r2SCAN on r2SCAN+rVV10 geometries run on bare amorphous InGaZnO4, surface Zn atom (bonded to 3 O, and to C of the adsorbate; 1.0 Å below the adsorbate-free surface's top heavy atom) beside intact adsorbed AlEt3, coverage 0.86 per nm² (remark: one small patch, and a learned potential made the glass; at best metastable, as a reacted form is lower) finished: Bader atomic charge q(Zn) in the electronic ground state = 1.18 e, Bader charge of Zn with the core hole (hole charge included) = 1.75 e
r2SCAN run on wurtzite ZnO in P63mc, In on Zn's site next to N on O's site, charge 0, atom: Zn with 1 N at 1.93 Å and 3 O at 1.99 to 2.00 Å, 1.9 Å from the defect finished: ground-state q_Bader(Zn) = 1.21 e, change in Zn Bader charge relative to the perfect crystal = -0.06 e
r2SCAN run on titanium nitride (TiN) in Fm-3m, Zn diffusion by exchange with a vacancy, N-site substitutional–vacancy pair, vacancy also on the N site finished: zinc Bader net charge in the minimum-energy state = -1.01 e, magnetic moment of Zn in the lowest-energy state = 0.0 Bohr magnetons, ground-state relaxation volume = 10.2 Å³, nearest zinc-titanium separation in the lowest-energy state = 2.27 angstrom
r2SCAN run on added Zn atom in a-Si4O5N2, charge state q = +2, lowest-energy site per supercell, averaged over supercells (remark: a learned potential made the glass) finished: Bader charge on the Zn atom = 1.19 e, total magnetic moment = 0 Bohr magnetons
r2SCAN run on rutile TiO2 in P42/mnm, Zn on Ti's site, charge 0, atom: Zn with 5 O at 1.97 to 2.04 Å, part of the defect finished: ground-state q_Bader(Zn) = 1.42 e
r2SCAN+rVV10 run on lone Zn atom on a substrate-free pristine 1H-WS2 single layer, adatom at its binding site finished: Bader charge on the Zn atom = 0.06 e, local magnetic moment on the Zn atom from Hirshfeld partitioning = 0.00 Bohr magnetons, total magnetic moment = 0 Bohr magnetons, shortest Zn–S distance d_min = 3.40 angstrom
r2SCAN (VASP) run on GaP in F-43m, Zn on Ga's site at the intrinsic stacking fault on (111), charge -1 finished: Q_Bader(Zn), site nearest the fault plane = 0.6 e, minimum Zn–P separation for the site nearest the fault plane = 2.356 angstrom, distance of the Zn atom from its nominal position when occupying the site nearest the fault plane = 0.00 angstrom, Bader charge of Zn far from the fault = 0.6 e, distance from Zn to its nearest P neighbor in the bulk-like region far from the fault = 2.350 angstrom, off-center displacement of Zn far from the fault = 0.00 angstrom